Within r2SCAN+rVV10//rev-vdW-DF2, adsorbed CH3Br on the Al-terminated ZrAl3(110) slab in the D0₂₃ structure (remark: the same calculation in rev-vdW-DF2 missed its lab check) is found to have a chemisorption or physisorption energy (negative if bound) of -0.44 eV and a formation energy referenced to gas-phase CH4, HBr and H2 of 0.41 eV.
Within ωB97M-V//r2SCAN+rVV10, BCl3 on the clean SrO-terminated tetragonal SrTiO3(001) surface (molecular adsorption, coverage 0.83 nm⁻²) (remark: not checked against measurements; the real surface's reconstruction is left out) is found to have an E_slab+ads − E_slab − E_ads,free of -4.30 eV.
RhCl(CO)2 adsorbed on Rh(111) precovered with 11.9 Al per nm² (1.01 nm² cell) was studied in RPBE//rev-vdW-DF2 (remark: the same calculation in rev-vdW-DF2 missed its lab check on clean surfaces; a bond is so stretched that an adsorbate may be little more than its pieces; an adsorbed state may be short-lived; it may split as it lands; the search may have missed a lower arrangement of the layer), where its chemisorption or physisorption energy (negative if bound) equals -3.05 eV and its coverage-induced change in adsorption energy from the clean surface (positive if weaker) equals -1.13 eV.
Zn(C2H5)2 on the (0001) surface of ruthenium precovered with 9.8 oxygen atoms per nm² (surface cell area 1.02 nm²) was studied in optB88-vdW//rev-vdW-DF2 (remark: the same calculation in rev-vdW-DF2 missed its lab check on clean surfaces; it may split as it lands), where its chemisorption or physisorption energy (negative if bound) equals -1.33 eV.
Within r2SCAN+rVV10//rev-vdW-DF2, CH3(ads) on (Al,Sc)-terminated Al3Sc(111) (Sc precoverage = 10.3 atoms/nm²) (surface cell area 1.16 nm²) (remark: the same calculation in rev-vdW-DF2 missed its lab check on clean surfaces; may include the slab's own magnetism) is found to have a chemisorption or physisorption energy (negative if bound) of -2.77 eV and a coverage-induced change in adsorption energy from the clean surface (positive if weaker) of -0.71 eV.
Within rev-vdW-DF2//r2SCAN+rVV10, SiH2Cl2 on the As-dimer-terminated GaAs(100)-(2×2) surface with one H on each dimer (molecular adsorption, coverage 0.78 nm⁻²) (remark: not checked against measurements) is found to have an E_slab+ads − E_slab − E_ads,free of -0.35 eV.
Within rev-vdW-DF2//r2SCAN+rVV10, amorphous HfO2 with 6.7 F per nm², with adsorbed N2O (molecular adsorption, coverage 0.84 nm⁻²) (remark: not checked against measurements; one small patch, and a learned potential made the glass; the surface is metastable, as it has a lower form) is found to have an E_slab+ads − E_slab − E_ads,free of -0.43 eV.
Within RPBE//rev-vdW-DF2, AlH3(N(CH3)3) adsorbed on Ir(111) precovered with 3.1 acac per nm² (1.61 nm² cell, acac: acetylacetonate) (remark: the same calculation in rev-vdW-DF2 missed its lab check on clean surfaces; a bond is so stretched that an adsorbate may be little more than its pieces; the layer rearranges into a higher form than its reference, and a lower one may exist; an adsorbed state may be short-lived; it may split as it lands; the layer has a lower arrangement that the search missed; the search may have missed a lower arrangement of the layer) is found to have a chemisorption or physisorption energy (negative if bound) of -1.21 eV.
Within r2SCAN+rVV10, MeOH adsorbed on Si(100)-(2×1), with one Br on each dimer atom (molecular adsorption, coverage 0.85 nm⁻²) (remark: not checked against measurements) is found to have an E_slab+ads − E_slab − E_ads,free of -0.27 eV.
Within vdW-DF2, SiMe3Cl adsorbed on bare ZrN(100) (coverage 0.73 per nm², intact) (remark: the same calculation in r2SCAN+rVV10 missed its lab check; at best metastable, as a reacted form is lower in r2SCAN+rVV10) is found to have an E_slab+ads − E_slab − E_ads,free of -0.60 eV.
Within ωB97M-V//r2SCAN+rVV10, GaMe3 adsorbed on fluorinated anatase TiO2(001), with 4.7 terminal F per nm² (coverage 0.78 per nm², intact) (remark: not checked against measurements; the real surface's reconstruction is left out) is found to have an E_slab+ads − E_slab − E_ads,free of -0.82 eV.
Within RPBE//rev-vdW-DF2, SiCl4_ad on the NiSi(111) facet terminated by both Ni and Si and already bearing PF3 at a surface density of 2.6 nm⁻² (surface cell area 1.16 nm²) (remark: the same calculation in rev-vdW-DF2 missed its lab check on clean surfaces) is found to have a chemisorption or physisorption energy (negative if bound) of 0.28 eV and a coverage-induced change in adsorption energy from the clean surface (positive if weaker) of 0.04 eV.
Within RPBE//rev-vdW-DF2, MoCl5 on the (321) surface of molybdenum precovered with 16.2 boron atoms per nm² (surface cell area 1.11 nm²) (remark: the same calculation in rev-vdW-DF2 missed its lab check on clean surfaces; it may split as it lands; the search may have missed a lower arrangement of the layer) is found to have a chemisorption or physisorption energy (negative if bound) of -2.09 eV.
AlF2I on Al-terminated Ni2Al3(10-11) was studied in optB88-vdW//rev-vdW-DF2 (remark: the same calculation in rev-vdW-DF2 missed its lab check), where its chemisorption or physisorption energy (negative if bound) equals -2.79 eV and its energy of formation from Al(s), HF(g), HI(g) and H2(g) equals -6.48 eV.
Within r2SCAN+rVV10//rev-vdW-DF2, Al(hfac)(CH3)2 adsorbed on Al/Cu-terminated η2-CuAl(001) (axes b < c < a) (hfac: hexafluoroacetylacetonate) (remark: the same calculation in rev-vdW-DF2 missed its lab check) is found to have a chemisorption or physisorption energy (negative if bound) of -3.05 eV and a formation energy relative to Al(s), CH4(g), H2O(g), HF(g) and H2(g) of 6.91 eV.
Cl* on Si-terminated Mo3Si(110) pre-covered with 8.9 Si nm⁻² (surface cell area 1.35 nm²) was studied in optB88-vdW//rev-vdW-DF2 (remark: the same calculation in rev-vdW-DF2 missed its lab check on clean surfaces), where its chemisorption or physisorption energy (negative if bound) equals -3.51 eV and its coverage-induced change in adsorption energy from the clean surface (positive if weaker) equals -0.19 eV.
adsorbed (CH3)3Ga on a bare TiC(100) surface (molecular adsorption, coverage 0.82 nm⁻²) was studied in vdW-DF2 (remark: the same calculation in r2SCAN+rVV10 missed its lab check; at best metastable, as a reacted form is lower in r2SCAN+rVV10), where its E_slab+ads − E_slab − E_ads,free equals -0.76 eV.
Within RPBE//rev-vdW-DF2, SiCl4 adsorbed on Si-terminated IrSi(011) (axes b < a < c) with 7.6 Si per nm² adsorbed beforehand (surface cell area 1.57 nm²) (remark: the same calculation in rev-vdW-DF2 missed its lab check on clean surfaces) is found to have a chemisorption or physisorption energy (negative if bound) of 0.27 eV and a coverage-induced change in adsorption energy from the clean surface (positive if weaker) of -0.01 eV.
CO on hydroxylated MgO(111) with a bridging-OH density of 13.1 per nm² (molecular adsorption, coverage 1.09 nm⁻²) was studied in HSE06-D3//r2SCAN+rVV10 (remark: not checked against measurements), where its E_slab+ads − E_slab − E_ads,free equals -0.17 eV.
MoCl5 on OH/H-terminated Ge(100)-(2×1), one of each per dimer, with the OH groups all on one side of the dimer row (molecular adsorption, coverage 0.78 nm⁻²) was studied in r2SCAN+rVV10 (remark: not checked against measurements; a bond of the surface opens), where its E_slab+ads − E_slab − E_ads,free equals -1.97 eV.
Within RPBE//rev-vdW-DF2, CH3N(CH3)CH2C(CH3)O on Si-precovered (15.3 nm⁻²) Ni-terminated δ-Ni2Si(100), b<a<c (surface cell area 1.05 nm²) (remark: the same calculation in rev-vdW-DF2 missed its lab check on clean surfaces; the surface itself rearranges) is found to have a chemisorption or physisorption energy (negative if bound) of -0.52 eV and a coverage-induced change in adsorption energy from the clean surface (positive if weaker) of 0.01 eV.
Mo(C6H6)2* on N(CH3)2-precovered Si-terminated t-MoSi2(112) (3.6 N(CH3)2 per nm²) (surface cell area 1.65 nm²) was studied in r2SCAN+rVV10//rev-vdW-DF2 (remark: the same calculation in rev-vdW-DF2 missed its lab check on clean surfaces), where its chemisorption or physisorption energy (negative if bound) equals -0.85 eV and its coverage-induced change in adsorption energy from the clean surface (positive if weaker) equals 0.27 eV.
Ta(NtBu)(NEt2)3 adsorbed on hydroxylated β-Ga2O3(010), with 5.8 terminal OH and 5.8 bridging OH per nm² (molecular adsorption, coverage 0.49 nm⁻²) was studied in RPBE-D3//r2SCAN+rVV10 (remark: not checked against measurements; at best metastable, as a reacted form is lower in r2SCAN+rVV10), where its E_slab+ads − E_slab − E_ads,free equals -1.09 eV.
Si2Cl6 adsorbed on Si-terminated CoSi2(111) precovered with 1.3 iPr-amd per nm² (1.49 nm² cell, iPr-amd: N,N'-diisopropylacetamidinate) was studied in optB88-vdW//rev-vdW-DF2 (remark: the same calculation in rev-vdW-DF2 missed its lab check on clean surfaces), where its chemisorption or physisorption energy (negative if bound) equals -0.75 eV.